Calculated properties

Crystal & Case & Theory & Remark & Result \\
\hline
an isolated pair of neutral F and Tc atoms & lowest electronic state found, head-on collision, by centre-of-mass energy & scalar-relativistic r2SCAN & not checked against measurements; r2SCAN's free Tc atom has a configuration that isn't the lowest in CCSD(T) & distance of closest approach at 1 eV 1.417 angstrom; distance of closest approach at 3 eV 1.369 angstrom; distance of closest approach at 10 eV 1.255 angstrom; distance of closest approach at 30 eV 1.075 angstrom; distance of closest approach at 100 eV 0.849 angstrom \\
isolated neutral Ge–Pb atom pair & head-on impact, CM-frame energies, lowest electronic state obtained & scalar-relativistic PBE0 & not checked against measurements & distance of closest approach at 300 eV 0.934 angstrom; distance of closest approach at 1000 eV 0.692 angstrom; distance of closest approach at 3000 eV 0.508 angstrom \\
isolated neutral S–Pb atom pair & head-on impact, CM-frame energies, lowest electronic state obtained & scalar-relativistic PBE0 & not checked against measurements; lacks spin-orbit coupling, which matters here & distance of closest approach at 1 eV 1.771 angstrom; distance of closest approach at 3 eV 1.714 angstrom; distance of closest approach at 10 eV 1.580 angstrom; distance of closest approach at 30 eV 1.379 angstrom; distance of closest approach at 100 eV 1.101 angstrom \\
isolated neutral Hf–Re atom pair & head-on impact, CM-frame energies, lowest electronic state obtained & scalar-relativistic r2SCAN & not checked against measurements & distance of closest approach at 300 eV 0.972 angstrom; distance of closest approach at 1000 eV 0.753 angstrom; distance of closest approach at 3000 eV 0.575 angstrom \\
isolated neutral Na–Rb atom pair & head-on impact, CM-frame energies, lowest electronic state obtained & scalar-relativistic CCSD(T) & not checked against measurements & distance of closest approach at 1000 eV 0.4728 angstrom; distance of closest approach at 3000 eV 0.3087 angstrom \\
isolated neutral F–S atom pair & head-on impact, CM-frame energies, lowest electronic state obtained & scalar-relativistic PBE0 & not checked against measurements & distance of closest approach at 1 eV 1.226 angstrom; distance of closest approach at 3 eV 1.179 angstrom; distance of closest approach at 10 eV 1.076 angstrom; distance of closest approach at 30 eV 0.933 angstrom; distance of closest approach at 100 eV 0.746 angstrom; distance of closest approach at 300 eV 0.554 angstrom \\
an isolated pair of neutral Ag and Ir atoms & lowest electronic state found, head-on collision, by centre-of-mass energy & scalar-relativistic CCSD(T) & not checked against measurements & distance of closest approach at 300 eV 0.977 angstrom \\
isolated neutral Ca–Cs atom pair & head-on impact, CM-frame energies, lowest electronic state obtained & scalar-relativistic ωB97M-V & not checked against measurements & distance of closest approach at 1 eV 3.087 angstrom; distance of closest approach at 3 eV 2.425 angstrom; distance of closest approach at 10 eV 1.945 angstrom; distance of closest approach at 30 eV 1.568 angstrom; distance of closest approach at 100 eV 1.189 angstrom; distance of closest approach at 300 eV 0.884 angstrom \\
an isolated pair of neutral F and Kr atoms & lowest electronic state found, head-on collision, by centre-of-mass energy & scalar-relativistic MP2 & not checked against measurements & distance of closest approach at 1 eV 1.872 angstrom; distance of closest approach at 3 eV 1.617 angstrom; distance of closest approach at 10 eV 1.346 angstrom; distance of closest approach at 30 eV 1.100 angstrom; distance of closest approach at 100 eV 0.861 angstrom; distance of closest approach at 300 eV 0.654 angstrom \\
isolated neutral V–Zr atom pair & head-on impact, CM-frame energies, lowest electronic state obtained & scalar-relativistic LDA & not checked against measurements & distance of closest approach at 1000 eV 0.576 angstrom; distance of closest approach at 3000 eV 0.397 angstrom \\
Ti–Ti pair (neutral atoms, isolated) & head-on impact, CM-frame energies, lowest electronic state obtained & scalar-relativistic Hartree-Fock & not checked against measurements & distance of closest approach at 10 eV 1.519 angstrom; distance of closest approach at 30 eV 1.216 angstrom; distance of closest approach at 100 eV 0.929 angstrom; distance of closest approach at 300 eV 0.700 angstrom; distance of closest approach at 1000 eV 0.4908 angstrom; distance of closest approach at 3000 eV 0.3285 angstrom \\
isolated neutral Mo–I atom pair & head-on impact, CM-frame energies, lowest electronic state obtained & scalar-relativistic ωB97M-V & not checked against measurements & distance of closest approach at 1000 eV 0.710 angstrom; distance of closest approach at 3000 eV 0.509 angstrom \\